Simulation summary

formula, space group, system, theory, remark, result
zhangpeishanite (BaClF), -, "neutral F-site vacancy, 24 atoms per supercell", LDA, "doubtful: a missing or small moment may come from starting with too little spin, or none", net μ_spin per cell 0.000 Bohr magnetons; largest on-site spin moment 0.000 Bohr magnetons
cubic Cl₆Cs₂NaY, "Fm-3m, no. 225", "S on the Cl site, sublattice concentration 1/24", TASK, -, net μ_spin per cell 0.998 Bohr magnetons; largest on-site spin moment 0.534 Bohr magnetons
tetragonal Co₄RuSi₅, "P4/mmm, no. 123", "Cu on the Co site (next to 5 Co, 1 Ru and 8 Si), sublattice concentration 1/16", r²SCAN, doubtful, net μ_spin per cell 13.2 Bohr magnetons
AlB2P2As, Cmc21, "neutral P vacancy (next to 2 B), 72-atom cell", r²SCAN, -, net μ_spin per cell 1 Bohr magnetons; largest on-site spin moment 0.318 Bohr magnetons
IrAsTe, Pmn21, "neutral Ir-on-Te antisite, 24-atom cell", optB88-vdW, "doubtful: the moment doesn't fit the electron count, so bands are partly filled on this k-mesh", net μ_spin per cell 0.741 Bohr magnetons; largest on-site spin moment 0.281 Bohr magnetons
cubic CaF₂, -, "Bi on the Ca site, sublattice concentration 1/16", r2SCAN+D4, -, net μ_spin per cell 1 Bohr magnetons; largest on-site spin moment 0.323 Bohr magnetons
open-framework Si (Si24), "Cmcm, no. 63", "substitutional Te (site 2 of 3), sublattice concentration 1/36", LDA, doubtful, net μ_spin per cell 0.000 Bohr magnetons
monoclinic InNa₂S₄Tl, "P2/m, no. 10", "Hg on the Tl site, sublattice concentration 1/4", WC, -, net μ_spin per cell 0.999 Bohr magnetons; largest on-site spin moment 0.162 Bohr magnetons
monoclinic Ba₂BiNSr, "P2/m, no. 10", "Ge on the Bi site, sublattice concentration 1/6", HSE, doubtful, net μ_spin per cell 0.250 Bohr magnetons; largest on-site spin moment 0.081 Bohr magnetons
4H-CSi, "P6₃mc, no. 186", "Re on the Si site (site 1 of 2), sublattice concentration 1/16", r2SCAN+SOC, -, net μ_spin per cell 0.987 Bohr magnetons; largest on-site spin moment 0.826 Bohr magnetons; magnitude of the largest atomic orbital magnetic moment 0.011 Bohr magnetons
D019 InNi₃, -, "Si on the Ni site, sublattice concentration 1/18", GGA-PBEsol, doubtful, net μ_spin per cell 0.000 Bohr magnetons
Mn2TiCrTe6, R3, "neutral Mn vacancy (next to 1 Cr and 6 Te), 30-atom cell", HSE, -, net μ_spin per cell 10.83 Bohr magnetons; largest on-site spin moment 4.523 Bohr magnetons
trigonal Li₁₄N₆O₃P₂, "P-3, no. 147", "neutral N-site vacancy, 25 atoms per supercell", PBEsol+D3(BJ), -, net μ_spin per cell 1 Bohr magnetons; largest on-site spin moment 0.050 Bohr magnetons
Ba4AgAuO6, Cmcm, "Cl substituting for O (site 3 of 3), 1 in 12", GGA-PBEsol, "doubtful: the moment doesn't fit the electron count, so bands are partly filled on this k-mesh", net μ_spin per cell 0.829 Bohr magnetons; largest on-site spin moment 0.143 Bohr magnetons
monoclinic AlO₄W, "C2/m, no. 12", "Br on the O site (site 2 of 3), sublattice concentration 1/24", GGA-PBEsol, "doubtful: the moment doesn't fit the electron count, so bands are partly filled on this k-mesh", net μ_spin per cell 0.872 Bohr magnetons; largest on-site spin moment 0.069 Bohr magnetons
orthorhombic AgBaS₂SeY, "Cmcm, no. 63", "Sb on the Se site, sublattice concentration 1/6", LMBJ, -, net μ_spin per cell 1 Bohr magnetons; largest on-site spin moment 0.234 Bohr magnetons